| Compound | Method | Remark | Result |
|---|---|---|---|
| a single B adatom on bare TiN(111), ending in Ti | rev-vdW-DF2 | the program warned about an electronic state | d$_{TS}$(ad–Ti), shortest, lowest-barrier hop 2.11 Å; transition-state height above the clean surface's topmost atom, for the lowest-barrier hop 1.42 Å; q$_{Bader}$ at the saddle point of the easiest hop -1.10 e; Hirshfeld spin moment (absolute value) of the diffusing adatom at the top of the lowest hopping barrier 0.15 μ_B |
| single Au atom adsorbed on Ti(0001) at a biaxial strain of −1.5% | DFT (PBEsol) | the program warned about an electronic state | d$_{TS}$(ad–Ti), shortest, lowest-barrier hop 2.60 Å; transition-state height above the clean surface's topmost atom, for the lowest-barrier hop 1.94 Å; Hirshfeld spin moment (absolute value) of the diffusing adatom at the top of the lowest hopping barrier 0.01 μ_B |